Compound  Space group  Functional  Bandwidth of hyperbolic dispersion [eV]  Mean ε2 over 800–2500 nm (interband only, no Drude term)
orthorhombic CaIrSn  Pnma, No. 62  r²SCAN  0.00  31
CaAg2Zn2  I4/mmm  r²SCAN  0.00  44
monoclinic Sm4Pd10In21  C2/m, No. 12  r²SCAN  0.00  43
tetragonal La2Y2Ag  I4/mmm, No. 139  r²SCAN  0.00  33
rhombohedral SrY(BO3)2  R-3, No. 148  r²SCAN  0.03  2.1
monoclinic La4AgC  C2/c, No. 15  r²SCAN  0.00  38
rhombohedral Mg5Nb3N8  R-3m, No. 166  r²SCAN  0.06  1.2
CaNiIn  C2/m  r²SCAN  0.00  33
La4SBr5  C2/m  r2SCAN+rVV10  0.14  14
YPdGa5  P4/mmm  r²SCAN  0.00  30
Rh2Ga  P63/mmc  r²SCAN  0.00  40
YPdIn6  P4/mmm  r²SCAN  0.00  48
Y6BiSe5  C2/m  r2SCAN+rVV10  0.00  21
tetragonal VCo6Ga  P4/mmm, No. 123  r²SCAN  0.00  54
monoclinic YAu6In2  C2/m, No. 12  r²SCAN  0.00  53
monoclinic Ca2Mg3Pt2In  Cm, No. 8  r²SCAN  0.00  36